First-principles data

Crystal, System, Functional, Remark, Result
"(110) surface of aluminum, initially bare, with 4.4 chlorine atoms added per square nanometer", "recoil ejection of Cl from the surface, Cl knocked outward at 0° to the surface normal, no atom higher, 1 Cl-Al bond to the substrate, 0.90 nm² supercell at 0 K", r2SCAN molecular dynamics, not checked against measurements, estimated asymptotic outward kinetic energy of Cl for an initial recoil energy of 4.973 eV 0.04 eV; estimated asymptotic outward kinetic energy of Cl for an initial recoil energy of 5.577 eV 0.95 eV
initially clean NiAl(110) surface with Cl added to a coverage of 4.3 × 10¹⁴ cm⁻², "recoil ejection of Cl from the surface, kick along the outward normal to the Cl atom, which has 1 Cl-Ni and 1 Cl-Al bonds to the surface and is outermost, 0.92 nm² cell at 0 K", r2SCAN molecular dynamics, not checked against measurements, estimated asymptotic outward kinetic energy of Cl for an initial recoil energy of 4.006 eV 0.18 eV; estimated asymptotic outward kinetic energy of Cl for an initial recoil energy of 5.13 eV 1.39 eV